DFT results

Compound; Case; Theory; Remark; ¹⁷O quadrupole coupling C_Q (eQV_zz/h) [MHz]
reduced-density amorphous InGaZnO4 (ρ = 4.75 g cm⁻³); "O atom (bonded to 2 Ga and 1 Zn; 2.82 Å from the defect) (the lower in coupling of 2 such) at an O vacancy (charge 0; the missing O was bonded to 1 In, 1 Ga and 1 Zn; nearest metals Ga at 1.5 Å, In at 1.9 Å, Zn at 2.2 Å, Ga at 3.3 Å and Ga at 3.4 Å)"; LAK on r2SCAN geometries; "such values missed their lab check; a learned potential made the glass"; -3.92